Computed values

Calculations on orthorhombic V5GeSi2 [Fmmm] with r²SCAN (remark: the magnetic order is undecided) yield a site magnetic moment (max.) of 0.37 μ_B, a saturation magnetisation μ_0M_s of 0.00 T, a magnitude of the spin polarisation P at the Fermi energy of 0.00 % and a magnetic energy difference ΔE = E_other − EFM (lowest-energy other order) of -1 meV per magnetic atom.